DFT results

Crystal & Space group & System & Theory & Work function [eV] \\
\hline
Sn$_{2}$Te$_{3}$ & R-3m & free-standing 2D crystal, 3-layer-thick film & r²SCAN+rVV10 & 4.93 \\
PdAuSb$_{2}$ (10-10) & P-3m1 & film thickness 14.7 Å & PBEsol & 4.60 \\